With PBEsol on HSE06 geometries, we obtain for Sb on Si's site next to interstitial C in diamond cubic Si [Fd-3m] (charge +2, spin 1/2, about Cs symmetry, nucleus: Si with 4 Si at 2.33 to 2.36 Å, 3.36 Å from the atom with the most spin, mean of 2 alike) (remark: another electronic state than HSE06's; the isotropic part lacks core polarization) an isotropic part of the ²⁹Si hyperfine tensor of -6.36 MHz and an anisotropic ²⁹Si hyperfine constant b (A∥ = a + 2b) of -2.67 MHz.